Computed values

With rev-vdW-DF2, we obtain for the dissociation of adsorbed CoH(PF2) into adsorbed Co(PF2) and H on the Al/Co-terminated CoAl(110) surface (remark: this method puts whole depositions too far uphill) a surface reaction energy ΔE, each adsorbate in its own cell of -0.05 eV. With rev-vdW-DF2, we obtain for the reaction CHC* → CH* + C* on Ru(0001) (remark: not checked against measurements) a surface reaction energy ΔE, each adsorbate in its own cell of -0.30 eV. Calculations on the reaction O-H* + Hf(NO3)4 → O-Hf(NO3)3* + HNO3 on non-crystalline TiO2 with 4.1 surface OH groups per square nanometer (lateral cell area: 1.46 nm²) with ωB97M-V//r2SCAN+rVV10 (remark: not checked against measurements; one patch of a glass that a learned potential made) yield a ΔE, separated reactants → adsorbed products of -1.04 eV, a ΔEr for non-interacting reactants going to non-interacting products of -0.14 eV and a byproduct desorption energy, E_des of 0.90 eV. With optB88-vdW//rev-vdW-DF2, we obtain for the Langmuir–Hinshelwood step H2* + F* → HF* + H* on Si-terminated tetragonal WSi2(112) (remark: not checked against measurements) a surface reaction energy ΔE, each adsorbate in its own cell of 1.06 eV. Calculations on the reaction Ni(dmap)* → Ni(CH3N(CH3)CH2C(CH3)O)* + H* on Si-terminated NiSi2(111) (dmap: 1-dimethylamino-2-propoxide) with rev-vdW-DF2 (remark: this method puts whole depositions too far uphill) yield a surface reaction energy ΔE, each adsorbate in its own cell of 0.64 eV. With r2SCAN+rVV10, we obtain for the reaction Si-CH3 + H2O → Si-OH + CH4 of one molecule with one Si-CH3 bond in OSG (SiCOH) with one methyl group per Si atom (modeled as Si22C22O33H66) (a single typical 1.84 Å bond between the attacked Si (bound to 3 O, 1 C) and the leaving C (bound to 3 H, 1 Si, angles to the bond 109°, 111°, 113°)) (remark: this method missed its lab check on reaction energies; the glass is a bond-switching model) a final-state energy relative to the free reactant molecule and pristine glass (by-product in the gas phase, negative if exoergic) of -1.19 eV. With r2SCAN+rVV10//rev-vdW-DF2, we obtain for the dissociation of adsorbed CH2N into adsorbed CH2 and N on the Al/Ir-terminated IrAl(110) surface (remark: not checked against measurements) a surface reaction energy ΔE, each adsorbate in its own cell of 0.80 eV. With optB88-vdW//rev-vdW-DF2, we obtain for the reaction AlClI2* → AlClI* + I* on Al-terminated Al3Ti(110) (remark: this method puts whole depositions too far uphill) a surface reaction energy ΔE, each adsorbate in its own cell of 0.02 eV. Calculations on the reaction OH* + aniline → NHPh* + H2O (surface group's replacement) on hydroxylated alpha-Al2O3 (0001) surface with 15.3 bridging OH groups per square nanometre (1.37 nm² slab cell) with ωB97M-V//r2SCAN+rVV10 (remark: not checked against measurements; the product isn't quite the equation's) yield an energy change on going from the separated reactants to the separated products of 2.67 eV, a reaction energy to the adsorbed product state, referenced to the separated reactants, before desorption of 1.43 eV and an E_des (product) of 1.24 eV. Calculations on the reaction O-H* + acetone → O-(acetone·H)* on methyl-terminated amorphous SiO2 with residual OH (2.8 Si-CH3 and 1.4 OH per nm²), a model of SiOCH (lateral cell area: 1.45 nm²) with r2SCAN+rVV10 (remark: not checked against measurements; one patch of a glass that a learned potential made; the slab may have a lower form) yield a ΔE, separated reactants → adsorbed products of -0.48 eV. With rev-vdW-DF2, we obtain for the reaction HCl* → Cl* + H* on Si-terminated C49-TiSi2(021) (axes a < c < b) (remark: not checked against measurements) a surface reaction energy ΔE, each adsorbate in its own cell of -1.66 eV. Calculations on SiCl2N(C(CH3)(NCH(CH3)2))(CH(CH3)2)* → iPr-amd* + SiCl2* on the Co/Si-terminated CoSi2(110) surface (iPr-amd: N,N'-diisopropylacetamidinate) with RPBE//rev-vdW-DF2 (remark: not checked against measurements) yield a surface reaction energy ΔE, each adsorbate in its own cell of -0.74 eV. Calculations on the reaction Ru(PhEt)(Et-chd) → C16H21Ru* + H* (by C-H scission; Ru(PhEt)(Et-chd) = (1-ethyl-1,4-cyclohexadiene)(ethylbenzene)ruthenium) on pristine Pt(111) (lateral cell area: 1.07 nm²) with rev-vdW-DF2//r2SCAN+rVV10 (remark: not checked against measurements; its electronic state is in doubt) yield a ΔE, separated reactants → adsorbed products, annealed surface of -2.72 eV. Calculations on the reaction PH2* + H* → PH* + H2(g) (elimination from an adsorbed fragment; the group's H leaves with the other site's H, and its P atom bonds to that site) at the two atoms of one dimer (Si-PH2 and Si-H) on otherwise H-terminated Si(001)-(2×1) (2.36 nm² slab cell) with HSE06-D3(BJ)//r2SCAN+rVV10 (remark: not checked against measurements) yield a reaction energy ΔEr to the isolated products of 1.22 eV, a ΔE_rxn (adsorbed products, before desorption) of 1.13 eV and an E_des (product) of 0.09 eV. Calculations on dissociation of adsorbed CH2N into adsorbed HCN and an adsorbed H atom on Si-terminated MnP-type RhSi(011) (axes b < a < c) with r2SCAN+rVV10//rev-vdW-DF2 (remark: not checked against measurements) yield a surface reaction energy ΔE, each adsorbate in its own cell of 0.27 eV. Calculations on the reaction Ru(tmm)(CO)3 → Ru(tmm)(CO)2* + CO (Ru(tmm)(CO)3 = tricarbonyl(trimethylenemethane)ruthenium) at a full inhibitor layer of hexafluoroacetylacetone (enol) (bound by Hhfac + NH2* → C5HO2F6* + NH3; 1.7 per nm²) on amorphous Si3N4 surface with 4.3 NH2 nm⁻² and 4.3 NH nm⁻² (lateral cell area: 1.16 nm²) with optB88-vdW//r2SCAN+rVV10 (remark: not checked against measurements; its edge-sharing tetrahedra may be unusually reactive; one patch of a glass that a learned potential made; the slab has a lower form) yield a ΔE, separated reactants → adsorbed products of 1.47 eV and a ΔEr for non-interacting reactants going to non-interacting products of 1.15 eV. With RPBE//rev-vdW-DF2, we obtain for the reaction Rh(EtCp)(cod)* + O* → Rh(cod)* + cyclo[C(CH2CH3)(O)CHCHCHCH]* on Rh(111) (cod: 1,5-cyclooctadiene) (remark: this method puts whole depositions too far uphill) a surface reaction energy ΔE, each adsorbate in its own cell of -0.63 eV. Calculations on the reaction AlH(CH3O)* → AlH* + CH3O* on Al-terminated Al3Ta(110) with rev-vdW-DF2 (remark: this method puts whole depositions too far uphill) yield a surface reaction energy ΔE, each adsorbate in its own cell of 0.62 eV. Calculations on the etch step HCl(g) → Cl (on 2 In) + H (on 1 O) (HCl splitting its H-Cl bond, starting over In and O) on bare bixbyite In2O3(111) (1.78 nm² cell) with rev-vdW-DF2//r2SCAN+rVV10 (remark: not checked against measurements) yield a product energy relative to the separated reactants of -2.46 eV. With HSE06-D3(BJ)//r2SCAN+rVV10, we obtain for the reaction O-H* + MoOCl4 → O-MoOCl3* + HCl on non-crystalline Ta2O5 with 4.7 surface OH groups per square nanometer (lateral cell area: 1.27 nm²) (remark: not checked against measurements; one patch of a glass that a learned potential made; other bonds change too; the slab has a lower form) a ΔE, separated reactants → adsorbed products of -2.16 eV, a ΔEr for non-interacting reactants going to non-interacting products of -1.65 eV and a byproduct desorption energy, E_des of 0.51 eV. Calculations on *SiH3N(CH3)2 → *SiH2N(CH3)2 + *H over W(110) with r2SCAN+rVV10//rev-vdW-DF2 (remark: not checked against measurements) yield a surface reaction energy ΔE, each adsorbate in its own cell of -0.30 eV. With RPBE//r2SCAN+rVV10, we obtain for the reaction SiH2Cl* + H* → SiH2* + HCl(g) (elimination from an adsorbed fragment; the group's Cl leaves with the other site's H) at two bonded surface atoms (Ge-SiH2Cl and Ge-H) on otherwise H-saturated Si(110) (1.25 nm² slab cell) (remark: not checked against measurements; the path's product lies well above the lowest) a reaction energy ΔEr to the isolated products of 2.25 eV. Calculations on the reaction ring-C6* → chain-C6* on Ni-terminated δ-Ni2Si(100) (axes b < a < c) (chain-C6: a chain of bare carbon atoms, ring-C6: a ring of bare carbon atoms) with r2SCAN+rVV10//rev-vdW-DF2 (remark: not checked against measurements) yield a surface reaction energy ΔE, each adsorbate in its own cell of -1.62 eV. Calculations on the reaction Ir(MeCp)(cod)* → Ir(cyclo[CCH2CH2CHCHCH2CH2CH])(MeCp)* + H* on Ir(111) (cod: 1,5-cyclooctadiene) with r2SCAN+rVV10//rev-vdW-DF2 (remark: this method puts whole depositions too far uphill) yield a surface reaction energy ΔE, each adsorbate in its own cell of -3.00 eV.